| Formula | Symmetry | Case | Theory | Remark | Result |
|---|---|---|---|---|---|
| Al vacancy on Al/Sc-terminated C15 Al2Sc(110) | - | ideal bulk truncation, energetically most favorable termination | GGA-PBEsol | not checked against measurements; its lowest form is Al vacancy plus Al on Sc's site plus Sc on Al's site; this ideal face wouldn't be stable in equilibrium | effective formation energy (stoichiometric bulk reference, 300 °C) 0.94 eV |
| Pd2Si | P-62m | Pd vacancy | r²SCAN | this method missed its lab check on diffusion in compounds; the crystal distorts easily, so it may depend on the cell | effective formation energy at 300 °C and exact stoichiometry 0.90 eV |
| single Ni vacancy on Si-terminated NiSi(011) (MnP type) | - | ideal bulk truncation, energetically most favorable termination | RPBE | not checked against measurements | effective formation energy (stoichiometric bulk reference, 300 °C) 0.72 eV |
| Ca_ad on Ca-terminated C15-Al2Ca(311) | - | ideal bulk truncation, energetically most favorable termination | GGA-PBEsol | not checked against measurements; this ideal face wouldn't be stable in equilibrium | effective formation energy (stoichiometric bulk reference, 300 °C) 0.11 eV |
| AlOs | Pm-3m, #221 | paired Os and Al vacancies | RPBE | the same calculation in r2SCAN missed its lab check on diffusion in compounds; its lowest form is 2 × Os vacancy plus Os on Al's site; uses lower magnetic states in which it wasn't relaxed | effective formation energy at 300 °C and exact stoichiometry 2.90 eV |
| Al2La | Fd-3m, #227 | paired Al and La vacancies | RPBE | the same calculation in r2SCAN missed its lab check on diffusion in compounds | effective formation energy at 300 °C and exact stoichiometry 2.29 eV |
| IrSi | Pnma, #62 | Si vacancy (VSi) | RPBE | the same calculation in r2SCAN missed its lab check on diffusion in compounds; the perfect crystal would probably distort at 0 K; the crystal distorts easily, so it may depend on the cell; may not be converged with the cell's size | effective formation energy at 300 °C and exact stoichiometry 1.75 eV |
| Si adatom on Si/W-terminated W5Si3-type W5Si3(101) | - | bulk-truncated surface | RPBE | not checked against measurements; uses lower magnetic states in which it wasn't relaxed; another, rearranged cut of this plane is lower; this ideal face wouldn't be stable in equilibrium | effective formation energy (stoichiometric bulk reference, 300 °C) -0.31 eV |
| Al surface vacancy on Al/Zr-terminated L1_2-Al3Zr(100) | - | ideal bulk truncation, energetically most favorable termination | GGA-PBEsol | not checked against measurements | effective formation energy (stoichiometric bulk reference, 300 °C) 1.68 eV |
| Mo adatom on Si-terminated A15 Mo3Si(110) | - | ideal bulk truncation, energetically most favorable termination | GGA-PBEsol | not checked against measurements | effective formation energy (stoichiometric bulk reference, 300 °C) 1.28 eV |
| single Rh vacancy on Si-terminated RhSi(001) (MnP type) | - | ideal bulk truncation, energetically most favorable termination | GGA-PBEsol | not checked against measurements; may depend on the cell's size; may not be converged with the cell's size; this ideal face wouldn't be stable in equilibrium | effective formation energy (stoichiometric bulk reference, 300 °C) -0.20 eV |
| Al3Ni5 | Cmmm, #65 | Al vacancy (VAl), a < b setting | r²SCAN | this method missed its lab check on diffusion in compounds | effective formation energy at 300 °C and exact stoichiometry 1.53 eV |